DFT results

When Cs4Mg2Pb2As3P (Fmm2) is calculated with r²SCAN, the density of states within about 0.4 eV of the Fermi energy is 0.192 states/eV per atom and the energy relative to the composition-weighted average of Cs₂MgPbP₂ and Cs₂MgPbAs₂ in their P-4m2 forms is 0.322 meV/atom.
We ran SCAN on Mg4RuRhIrAu (P2/m) and found that its density of states within about 0.4 eV of the Fermi energy is 0.676 states/eV per atom.
We ran rVV10 on monoclinic Hf₂TiTaS₂Te₅Se (Pm) and found that its density of states within about 0.4 eV of the Fermi energy is 0.469 states/eV per atom and its energy relative to the composition-weighted average of Hf₃TaS₂Te₅Se and Ti₃TaS₂Te₅Se in their Pm forms is -4.152 meV/atom.
When a neutral missing chromium atom (v_Cr) (14-fold site) in tetragonal Cr₈Rh (I4/mmm) (27-atom supercell) is calculated with HSE, the density of states within about 0.4 eV of the Fermi energy is 0.601 states/eV per atom.
When hexagonal ordered ScSe₀.₅S₀.₅ (P6₃/mmc) is calculated with SOGGA, the density of states within about 0.4 eV of the Fermi energy is 0.396 states/eV per atom.
We ran HSE on Si substituting for Sb in Hf4C2SbTe (P-6m2) (1 in 4) and found that its density of states within about 0.4 eV of the Fermi energy is 0.263 states/eV per atom.
We ran r²SCAN on a neutral missing indium atom (v_In) in tetragonal Mg₉In₄ (I4/m) (39-atom supercell) and found that its density of states within about 0.4 eV of the Fermi energy is 0.377 states/eV per atom.
When tin at the manganese position (Sn_Mn) in cubic MnAl (Pm-3m) (1 of 16 replaced) is calculated with PBEsol+SOC, the density of states within about 0.4 eV of the Fermi energy is 1.082 states/eV per atom and the largest single-atom μ_orb (magnitude) is 0.046 μB.
We ran r2SCAN+rVV10+SOC on yttrium at the niobium position (Y_Nb) (site 1 of 2) in monoclinic HfNb₂Si₂C₅ (Cm) (1 of 6 replaced) and found that its density of states within about 0.4 eV of the Fermi energy is 0.311 states/eV per atom.
We ran HISS on a neutral missing ruthenium atom (v_Ru) (site 3 of 3) in tetragonal Ru₅CoAl₆ (P4/mmm) (24-atom supercell) and found that its density of states within about 0.4 eV of the Fermi energy is 0.393 states/eV per atom.
We ran HSE06+D3(BJ) on a neutral Cu vacancy in CaCu2Sb2O4Se2 (I4/mmm) (44-atom cell) and found that its density of states within about 0.4 eV of the Fermi energy is 0.276 states/eV per atom.
When a neutral missing lanthanum atom (v_La) in orthorhombic LaY₃Te₄ (Cmmm) (32-atom supercell) is calculated with MVS, the density of states within about 0.4 eV of the Fermi energy is 0.529 states/eV per atom.
When ruthenium at the cobalt position (Ru_Co) in orthorhombic LaCoC₂ (Amm2) (1 of 8 replaced) is calculated with GGA-PBEsol, the density of states within about 0.4 eV of the Fermi energy is 0.475 states/eV per atom.
We ran optB88-vdW on Pb substituting for Ge (site 3 of 3) in Rh4Ge3Si (Pm) (1 in 12) and found that its density of states within about 0.4 eV of the Fermi energy is 0.444 states/eV per atom.
When phosphorus at the tellurium position (P_Te) (site 1 of 3) in monoclinic VPd₃Te₈ (C2/m) (1 of 24 replaced) is calculated with GGA-PBEsol (remark: not the ground state), the density of states within about 0.4 eV of the Fermi energy is 0.576 states/eV per atom, the spin polarization around the Fermi energy is 16.79 %, the net μ_spin per cell is 4.475 μB and the highest spin moment of any atom is 1.552 μB.
We ran r²SCAN on cobalt at the palladium position (Co_Pd) (site 2 of 2) in orthorhombic NaPd₃Ge₂ (Imma) (1 of 18 replaced) and found that its density of states within about 0.4 eV of the Fermi energy is 0.269 states/eV per atom.
When tin at the arsenic position (Sn_As) in hexagonal Cs₃As (P6₃cm) (1 of 6 replaced) is calculated with GGA-PBEsol, the density of states within about 0.4 eV of the Fermi energy is 0.690 states/eV per atom.
When a neutral Hf vacancy (site 1 of 3) in Hf3NbMo2N6 (R3) (48-atom cell) is calculated with HSE12s, the density of states within about 0.4 eV of the Fermi energy is 0.274 states/eV per atom.
When tetragonal Au₂AgAlTe₄ (I-42m) is calculated with r2SCAN+D4+SOC, the density of states within about 0.4 eV of the Fermi energy is 0.518 states/eV per atom.
When orthorhombic CaLa₂CSn (Cmmm) is calculated with r²SCAN, the density of states within about 0.4 eV of the Fermi energy is 0.267 states/eV per atom.
When zirconium at the tantalum position (Zr_Ta) (site 2 of 4) in trigonal Ta₄V₅WC₅ (P3m1) (Zr doping level: 25%) is calculated with PBEsol+SOC, the density of states within about 0.4 eV of the Fermi energy is 0.568 states/eV per atom.
When a neutral titanium-on-tellurium antisite (Ti_Te) (next to 3 Mn) in trigonal TiMnTe₄ (P-3m1) (24-atom supercell) is calculated with rVV10 (remark: doubtful), the density of states within about 0.4 eV of the Fermi energy is 0.664 states/eV per atom, the spin polarization around the Fermi energy is -9.74 %, the net μ_spin per cell is 9.746 μB and the highest spin moment of any atom is 3.144 μB.
When silver at the nickel position (Ag_Ni) (next to 4 Fe, 4 Ni and 4 Zn) in tetragonal FeNi₄Zn₃ (P4/mmm) (Ag doping level: 25%) is calculated with MS1, the density of states within about 0.4 eV of the Fermi energy is 0.448 states/eV per atom, the spin polarization around the Fermi energy is -28.17 %, the net μ_spin per cell is 3.439 μB and the highest spin moment of any atom is 3.002 μB.
We ran r2SCAN+SOC on a neutral missing rhodium atom (v_Rh) in hexagonal TaIrRh (P6₃/mmc) (36-atom supercell) and found that its density of states within about 0.4 eV of the Fermi energy is 0.566 states/eV per atom.